Simulation summary

alpha-quartz silicon(IV) oxide in P3_221, trigonal, arsenic replacing silicon neighboring interstitial hydrogen, charge 0, atom: As with 3 O at 1.77 to 1.79 Å, part of the defect
functional: HSE06 ΔSCF on r²SCAN geometries
remark: such values missed their lab check
As 3d core-level shift with respect to As_Si in the +1 charge state: -3.11 eV

bixbyite diindium trioxide in Ia-3, cubic, interstitial germanium, in the most stable geometry along its diffusion pathway
functional: hybrid DFT (HSE06)
remark: depends on the cell's size; a rival form or path lies close; not checked against measurements
ΔV_rel (q = +4, EF = EV): 28.5 Å³
relaxation volume at charge +4, Fermi level at the bottom of the conduction band: 52.3 Å³

clean Mo(110), inhibitor layer of FC6H4NH2 (bound by FC6H4NH2 → C6H5NF* + ½ H2), supercell area of 1.54 nm²
functional: r²SCAN+rVV10
remark: this method missed its lab check on layers' densities and losses; the full layer is bonded otherwise than a lone molecule
reaction energy per added molecule from 2 to 2.6 per nm²: -1.94 eV
reaction energy per added molecule from 2.6 to 3.3 per nm²: -0.21 eV

intralayer Mo interstitial in free-standing monolayer Janus 2H-MoSSe
functional: r²SCAN+rVV10
remark: the same atoms are lower as another defect; such values missed their lab check
transition level ε(2+/+) measured from the VBM: -0.71 eV
transition level ε(2+/+) measured down from the CBM: 2.38 eV
(+2/+1) charge transition level relative to the vacuum level: -6.59 eV
transition level ε(+/0) measured from the VBM: 0.18 eV
transition level ε(+/0) measured down from the CBM: 1.49 eV
(+1/0) charge transition level relative to the vacuum level: -5.70 eV

Si-terminated CoSi2(111) surface with one Si atom at 1.5 Å depth replaced by Ru
functional: rev-vdW-DF2
remark: this method missed its lab check on pure metals; the thin clean slab is slightly more stable with its upper planes slid
substitution energy of Ru for Si relative to bulk Ru and bulk Si: 0.72 eV
energy of segregation from the corresponding site 6.1 Å deep to this site (negative if favorable): 0.34 eV

gas-phase reaction AlH(NMe2)2 → Al(NMe2)2 + H
functional: a collision-limit estimate on ωB97M(2)//PBE0-D3(BJ)
remark: not checked against measurements
upper limit of log10 k∞ (k∞ in s⁻¹) at 200 °C: -23.6
upper limit of log10 k∞ (k∞ in s⁻¹) at 300 °C: -16.6
upper limit of log10 k∞ (k∞ in s⁻¹) at 400 °C: -11.6

crystalline CoCl2 in R-3m, etch reaction CoCl2(s) + 2 H(Me2amd)(g) → Co(Me2amd)2(g) + 2 HCl(g) (Me2amd = N,N'-dimethylacetamidinate)
functional: RPBE//r²SCAN+rVV10
remark: only r2SCAN+rVV10 has a lab check's verdict; another spin state is close in energy
overall reaction energy per removed atom: 1.45 eV

rutile TiO2 with 4 Al for Ti and 4 Sb for Ti in 8 formula units, lowest arrangement found, stress-free, space group P-421m, the ideal rutile cell's axes a ≤ b, single domain at 0 K and fixed strain
functional: DFT (LDA)
remark: the same calculation in r2SCAN+rVV10 missed its lab check; undoped rutile TiO2 comes out much too soft
isotropic average of the static dielectric tensor: 10.9
a-axis static dielectric constant: 11.7
static dielectric constant along b: 11.7
static permittivity parallel to the c axis: 9.32

reaction in which aqueous H2O2 retains its O–O bond while splitting the Sn–N bond of a Sn(OH)3-NHSn(OH)3 cluster mimicking an oxidized tin nitride surface, extra explicit waters: 3, etchant: 1 M, path: new group binds to the metal first
functional: ωB97M-V/SMD//B3LYP-D4
remark: this method missed its lab check; a lower path may exist; the metal has fewer neighbors than in many solids, so may react far more easily than its film; the metal may hold too few waters; ωB97M-V's barriers on metals are below measured ones; forms with a further bridge, which can be much lower, were left out
gas-phase electronic contribution to ΔG‡ at 25 °C: 94.5 kJ mol⁻¹
implicit solvation contribution to the free energy barrier at 25 °C: 7.1 kJ mol⁻¹
zero-point energy contribution to the Gibbs free energy of activation at 25 °C: -1.5 kJ mol⁻¹
thermal enthalpy term ΔH‡_therm of the Gibbs energy of activation at 25 °C: -1.2 kJ mol⁻¹
entropic barrier −TΔS‡ at 25 °C: 2.8 kJ mol⁻¹

hydroxyl-terminated monoclinic HfO2(-111) with 2.3 terminal and 2.3 bridged OH per nm², band of the bend of OH bonded to two Hf (the lower in wavenumber of 2 such; one mode per cell) at the reacting site after the step O-H* + O-HfCl3* → (O)2HfCl2* + HCl (earlier: HfCl4 binds at O-H and loses Cl as HCl), simulation cell of 1.3 nm²
functional: r²SCAN+rVV10
remark: not checked against measurements; the product may have lower forms
infrared intensity I⊥ (per cell, field perpendicular to the surface plane): 23 km/mol

Si(100)-(2×1):Cl with Cl–Si–Si–Cl dimers, surface Cl atom (bonded to Hf of the adsorbate; 2.6 Å above the adsorbate-free surface's top heavy atom) beside reacted HfCp2Me2 (split into C11H13ClHf (with Cl from the slab, with no bond to the surface) and CH3 (on Si)), adsorbate coverage of 0.85 per nm²
functional: r²SCAN ΔSCF on r²SCAN+rVV10 geometries
remark: its lab check passed, but had no case like this; other products may be lower
Cl 2p3/2 core-level binding energy (CLBE, from the surface's pre-adsorption vacuum level, aligned to one measured peak): 203.40 eV

zinc-blende cadmium monosulfide in F-43m, cubic, interstitial zinc
functional: r²SCAN with HSE06 band edges
remark: a further charge may be stable; a lower state may be missing
highest stable charge state: 2 e
lower limit of the stable charge states: 0.00 e

gas-phase reaction dmbd → CH3C(CH2)C(CH2)CH2 + H, dmbd: 2,3-dimethylbutadiene
functional: a collision-limit estimate on r²SCAN-D4//PBE0-D3(BJ) with Lindemann falloff
remark: not checked against measurements
decadic logarithm of the maximum rate coefficient in s⁻¹ at 300 °C in 100 Pa of N2: -14.9

pristine RuAl (110) facet, O atom (in C6H15O3Si; bonded to C and Si, and to Al of the surface) of reacted Si(OEt)4 (split into C6H15O3Si (on Al and Ru) and C2H5O (on Al and Ru)), adsorbate coverage of 1.00 per nm²
functional: r²SCAN ΔSCF on r²SCAN+rVV10 geometries
remark: its lab check passed, but had no case like this; other products may be lower
O 1s binding energy (referenced to the Fermi level, calibrated to one measured line): 532.36 eV

aqueous-phase ligand exchange [Cu(C6H4O2)(H2O)2] + C6H4O2²⁻ → [Cu(C6H4O2)2]²⁻ + 2 H2O, ligand, in any protonation state: catecholate
functional: r²SCAN-D4/SMD//B3LYP-D4 with 12 explicit outer waters
remark: the same calculation in ωB97M-V/SMD missed its lab check; the method's mean absolute error on like measurements is 1.9 log units; a ligand is largely a radical, so the oxidation state is only formal
log10 of the stability constant at 25 °C: 14.0

Ca/Ta co-substituted wurtzite GaN with cation-site fractions of 25% Ca and 12.5% Ta, zero pressure, one Ga30Ca12Ta6N48 SQS
functional: r²SCAN+rVV10
remark: this method missed its lab check
ε∞ perpendicular to c: 5.86
electronic contribution-only relative permittivity ε∞,33, 3 ∥ c: 5.85